Computed values

crystal	symmetry	case	theory	remark	result
Ge-substituted Hf0.5Zr0.5O2 with the tetragonal P42/nmc structure and an Ge cation fraction of 6.25%	-	Hf15Zr15Ge2O64 SQS supercell, one configuration, matched to the polar phase's (111) plane at +1% biaxial strain, own lowest-energy orientation	HSE06 on r2SCAN+rVV10 geometries	not checked against measurements; the tetragonal cell is distorted, and is tetragonal only on average	calculated Eg (counting any defect levels) 6.0 eV
MoCl4 adsorbed on Si-terminated hexagonal MoSi2(10-11)	-	-	rev-vdW-DF2	this method missed its lab check; the surface itself rearranges; some starts fell apart, so it may be short-lived	adsorption energy (negative values indicate binding) -2.53 eV; ΔEf (vs. Mo(s), HCl(g), H2(g)) -3.00 eV
zinc-blende InP	F-43m	In vacancy, charge -2, spin 1/2, about C3v symmetry, nucleus: In with 4 P at 2.55 to 2.58 Å, 2.56 Å from the atom with the most spin, mean of 3 alike	hybrid DFT (HSE06)	the isotropic part lacks core polarization	smallest-magnitude principal value of the ¹¹⁵In hyperfine tensor -89.4 MHz; A(¹¹⁵In) principal value (second largest in magnitude) -93.5 MHz; largest-magnitude principal component of the indium-115 hyperfine interaction -99.0 MHz
wurtzite polymorph of ZnO	-	(0001) film, equibiaxial strain +2% (tensile positive)	r2SCAN+rVV10	-	cell volume divided by the number of cation sites 23.82 Å³; c/a ratio 1.545; average internal parameter u 0.3909; average in-plane normal stress, (σ1 + σ2)/2, tension positive 4.2 GPa